- cubic diamond (C), Rh_C center, charge -1, atom: Rh with 10 C at 1.82 to 2.56 Å, part of the defect: PBEsol ΔSCF on r2SCAN geometries (remark: such values missed their lab check, which had only other elements; the ground state's spin is unsure; one k-point can split like atoms by about 0.3 eV) Rh 3d BE shift referenced to the rhodium-on-carbon defect with charge +1 -3.64 eV